Simulation summary

HSE06 ΔSCF on r2SCAN+rVV10 geometries predicts that an F atom (bonded to Mo, and to Hf of the surface; one of 3 alike) of intact adsorbed MoF6 on fluorinated (001) surface of monoclinic HfO₂ with a bridging F coverage of 7.6 nm⁻² (0.95 nm⁻² coverage) (remark: not checked against measurements; one of several forms of this termination; the surface is metastable, as it has a lower form; partly dissociated, with a bond stretched by over 18%; at best metastable, as a reacted form is lower) has a F 1s binding energy shift relative to F bonded to Mo in gas-phase MoF₆ of -2.09 eV.